formula  symmetry  case  method  remark  average electron effective mass [m_0]
YSc₃Ga₃N₇  No. 160  -  r2SCAN  -  0.41
TeMoO6  P4/mbm  -  PBEsol  doubtful: the gap is so narrow that the bands may be inverted  0.18
vacancy-ordered double perovskite Cs2TeCl6  Fm-3m  -2.4% uniaxial strain along [110]  LDA  doubtful  0.67
In2Al3As5  R3m  +3% biaxial strain in the (0001) plane  PBE  -  0.05